Within transition-state theory on optB88-vdW//r²SCAN+rVV10, the reaction HfCl4 → HfCl3* + Cl* at a full inhibitor layer of methanesulfonic acid (bound by MeSO3H → CH3SO3* + ½ H2; 6.1 per nm²) on bare W(110) (1.48 nm² cell, gas at 10 Pa) (remark: not checked against measurements; an inhibitor lifts off the surface, over an unknown barrier; from a constrained structure, not a true saddle; includes a rearrangement of the surface; the inhibitors move aside, over an unknown barrier; with estimated vibrations) is found to have a Arrhenius activation energy of the reaction from the adsorbed state (250 °C) of 0.56 eV, a log10 of the rate constant of the reaction from the adsorbed state in s⁻¹ (250 °C) of 7.7 and a log10 of the forward rate per site in s⁻¹, ignoring the reverse reaction (250 °C) of 3.6. The reaction O-H* + Ti(NMe2)4 → O-Ti(NMe2)3* + HNMe2 (Ti(NMe2)4 = tetrakis(dimethylamido)titanium) at a full inhibitor layer of acetic acid (bound by AcOH + OH* → C2H3O2* + H2O; 3.4 per nm²), less one molecule per cell, on amorphous SiO₂ with 4.1 OH/nm² (at a gas pressure of 10 Pa, in a 1.45 nm² simulation cell) was studied in transition-state theory on HSE06-D3(BJ)//r²SCAN+rVV10 (remark: not checked against measurements; from a constrained structure, not a true saddle; one patch of a glass that a learned potential made; the slab has a lower form; with estimated vibrations), where its Arrhenius activation energy of the reaction from the adsorbed state (250 °C) equals 0.15 eV, its log10 of the rate constant of the reaction from the adsorbed state in s⁻¹ (250 °C) equals 8.3, its log10 of the reverse rate constant in s⁻¹ (250 °C) equals 4.8 and its log10 of the reaction probability per collision (250 °C) equals -3.3. The reaction AlMe3 → AlMe2* + Me* (AlMe3 = trimethylaluminium) at a full inhibitor layer of acetic acid (bound by AcOH → C2H3O2* + ½ H2; 6.7 per nm²) on pristine Cu(111) (at a gas pressure of 10 Pa, in a 1.48 nm² simulation cell) was studied in transition-state theory on r²SCAN+rVV10 (remark: not checked against measurements; from a constrained structure, not a true saddle; the inhibitors move aside, over an unknown barrier; with estimated vibrations), where its Arrhenius activation energy of the reaction from the adsorbed state (250 °C) equals 0.19 eV, its log10 of the prefactor of the reaction from the adsorbed state in s⁻¹ (250 °C) equals 11.6, its log10 of the rate constant of the reaction from the adsorbed state in s⁻¹ (250 °C) equals 9.8, its log10 of the reverse rate constant in s⁻¹ (250 °C) equals -2.6 and its log10 of the reaction probability per collision (250 °C) equals -3.6. The reaction RuCp2 → C10H9Ru* + H* (by C-H scission; RuCp2 = bis(cyclopentadienyl)ruthenium) at a full inhibitor layer of 3-hexyne (bound by hexyne → C6H9* + ½ H2; 3.2 per nm²), less one molecule per cell, on pristine Ru(0001) (at a gas pressure of 10 Pa, in a 1.57 nm² simulation cell) was studied in transition-state theory on rev-vdW-DF2//r²SCAN+rVV10 (remark: not checked against measurements; an unconfirmed saddle; with estimated vibrations), where its Arrhenius activation energy of the reaction from the adsorbed state (250 °C) equals 1.13 eV, its log10 of the rate constant of the reaction from the adsorbed state in s⁻¹ (250 °C) equals 1.2, its log10 of the reverse rate constant in s⁻¹ (250 °C) equals 8.8 and its log10 of the reaction probability per collision (250 °C) equals -11.8. The reaction Ge2H6 → Ge2H5* + H* (with the H going to the surface's N or O, opening one of the surface's Si-N bonds) on amorphous Si₂N₂O substrate exposing 1.7 NH₂, 3.4 OH and 3.4 NH sites per square nanometer (at a gas pressure of 10 Pa, in a 1.18 nm² simulation cell) was studied in transition-state theory on ωB97M-V//r²SCAN+rVV10 (remark: r2SCAN+rVV10 missed its lab check on sticking probabilities; an unconfirmed saddle; its edge-sharing tetrahedra may be unusually reactive; one patch of a glass that a learned potential made; the saddle may be that of another motion; the slab has a lower form; with estimated vibrations), where its Arrhenius activation energy of the reaction from the adsorbed state (250 °C) equals 1.69 eV, its log10 of the rate constant of the reaction from the adsorbed state in s⁻¹ (250 °C) equals -5.1, its log10 of the reverse rate constant in s⁻¹ (250 °C) equals 1.8 and its log10 of the forward rate per site in s⁻¹, ignoring the reverse reaction (250 °C) equals -12.5. The reaction SiMe3(NMe2) → SiMe3* + NMe2* (SiMe3(NMe2) = (dimethylamino)trimethylsilane) on hydroxylated wz-ZnO(0001) slab with a bridging OH surface density of 5.6 nm⁻² (at a gas pressure of 10 Pa, in a 1.08 nm² simulation cell) was studied in transition-state theory on optB88-vdW//r²SCAN+rVV10 (remark: r2SCAN+rVV10 missed its lab check on sticking probabilities; includes a rearrangement of the surface; the polar slab has an unscreened field; the saddle may be that of another motion), where its Arrhenius activation energy of the reaction from the adsorbed state (250 °C) equals 0.51 eV, its log10 of the rate constant of the reaction from the adsorbed state in s⁻¹ (250 °C) equals 6.8 and its log10 of the forward rate per site in s⁻¹, ignoring the reverse reaction (250 °C) equals -0.4. Within transition-state theory on HSE06-D3(BJ)//r²SCAN+rVV10, the reaction [C2H2N3]* + HfCl4 → Cl* + [C2H2N3]HfCl3 at a full inhibitor layer of 1,2,4-triazole (bound by triazole + NH2* → C2H2N3* + NH3; 3.4 per nm²), less one molecule per cell, on non-crystalline Si₃N₄ with 4.3 surface NH₂ and 4.3 surface NH per square nanometer (at a gas pressure of 10 Pa, in a 1.16 nm² simulation cell) (remark: not checked against measurements; from a constrained structure, not a true saddle; its edge-sharing tetrahedra may be unusually reactive; one patch of a glass that a learned potential made; the slab has a lower form; with estimated vibrations) is found to have a Arrhenius activation energy of the reaction from the adsorbed state (250 °C) of 2.17 eV, a log10 of the rate constant of the reaction from the adsorbed state in s⁻¹ (250 °C) of -7.8, a log10 of the reverse rate constant in s⁻¹ (250 °C) of 4.8 and a log10 of the reaction probability per collision (250 °C) of -4.7. The reaction O-H* + HfI4 → O-HfI3* + HI at a full inhibitor layer of (dimethylamino)trimethylsilane (bound by SiMe3(NMe2) + H* → SiC3H9* + C2H7N; 2.5 per nm²), less one molecule per cell, on amorphous HfO₂ with 6.7 OH/nm² (at a gas pressure of 10 Pa, in a 1.19 nm² simulation cell) was studied in transition-state theory on r²SCAN+rVV10 (remark: not checked against measurements; a higher saddle may lie on the way; a lower path may exist; from a constrained structure, not a true saddle; one patch of a glass that a learned potential made; the rate leaves out the wait in a deeper state, so may be far too fast; the top may be a constrained point on the way into the layer; with estimated vibrations), where its Arrhenius activation energy of the reaction from the adsorbed state (250 °C) equals 0.89 eV, its log10 of the prefactor of the reaction from the adsorbed state in s⁻¹ (250 °C) equals 13.5, its log10 of the rate constant of the reaction from the adsorbed state in s⁻¹ (250 °C) equals 4.9, its log10 of the reverse rate constant in s⁻¹ (250 °C) equals -2.3 and its log10 of the reaction probability per collision (250 °C) equals -1.6.